{"compound": "Rb3Sb2Br9", "space_group": "P-3m1", "method": "r²SCAN + spin-orbit coupling", "Seebeck coefficient Sa of the undoped material at 900 K [μV/K]": -262, "Seebeck coefficient Sc of the undoped material at 900 K [μV/K]": 352}